Simulation summary

## bare monoclinic HfO2(001), surface Hf atom (bonded to 5 O, and to N of the adsorbate; 0.8 Å below the adsorbate-free surface's top heavy atom) beside intact adsorbed NH3, coverage 0.95 per nm²
r²SCAN on r²SCAN+rVV10 geometries results
remark: the surface is metastable, as it has a lower form
atoms-in-molecules (AIM) charge on Hf in the ground state: 2.60 e
final-state Bader charge of Hf, including the core-hole charge: 2.73 e